First-principles data

compound, space group, method, result, experimental value
C19H11Cl2F3N4O, "Cc, no. 9", r²SCAN+rVV10, nearest-neighbour C–C distance 1.38 Å; minimum carbon–chlorine bond distance d_min 1.72 Å, -
ilmenite-type lithium niobate, "R-3, no. 148", r²SCAN shifted to the HSE06 gap, index of refraction at 589 nm for light polarized perpendicular to the c-axis 2.19; refractive index nc at 589 nm 1.93, "LiNbO3 (R3c): refractive index = 2.3 (single crystal, at 632.8 nm, in the basal plane), refractive index = 2.2 (along c, typical value)"
Hf-Mn-In compound Hf2Mn2In, "Cmmm, no. 65", r2SCAN meta-GGA, net magnetic moment μ 0.0 Bohr magnetons per atom, -
cesium rhodium iodide Cs3RhI6, "C2/m, no. 12", r²SCAN+rVV10, average Cs Bader charge 0.82 e; average Rh Bader charge 0.38 e; average I Bader charge -0.47 e, -
Mg2Rh3In3, Immm, r2SCAN meta-GGA, minimum magnesium–rhodium bond distance d_min 2.68 Å; minimum rhodium–indium bond distance d_min 2.77 Å, -
Ag-Zn compound Ag5Zn3, "P4/mmm, no. 123", r2SCAN meta-GGA, mean atoms-in-molecules (AIM) basin volume for Ag 17.6 Å³; mean atoms-in-molecules (AIM) basin volume for Zn 13.3 Å³, -
C26H34Br4Ru2, "P-1, no. 2", r²SCAN+rVV10, electron DOS effective mass 4.4 m₀; conduction-band effective DOS at 300 K 2.3e+20 cm⁻³; CB1–CB2 separation 0.15 eV; hole mass 16 m₀; density-of-states mass md* for holes 9.6 m₀; valence band effective density of states Nv at 300 K 7.4e+20 cm⁻³, -
CsK2TaPo4, I-42m, r²SCAN+rVV10, "calculated min. direct gap 1.18 eV; calculated energy gap including spin-orbit interaction 0.79 eV; calculated direct gap Eg,dir with spin-orbit coupling included 0.79 eV", -
Y5AgAu4, P4/mmm, r2SCAN meta-GGA, width of the hyperbolic frequency range 0.00 eV; average imaginary part of the interband relative permittivity (800–2500 nm) 28, -
Pb2Cu(BO3)2, "P2_1/c, no. 14", r²SCAN+U, θCW 0.81 K, -
aluminum hafnium oxide Al2HfO5, "Cmcm, no. 63", r2SCAN meta-GGA, r2SCAN band gap without spin-orbit coupling 5.82 eV, -
C2H12Fe2N2O10P2, "P2_1/c, no. 14", r²SCAN+U+rVV10, EFG tensor eigenvalue Vzz for N 2.84 ×10²¹ V/m²; EFG asymmetry parameter η at the N site 0.37; N NQCC (absolute value) 1.40 MHz; highest-frequency N NQR line 1.18 MHz; EFG tensor eigenvalue Vzz for Fe 4.41 ×10²¹ V/m²; EFG asymmetry parameter η at the Fe site 0.48, -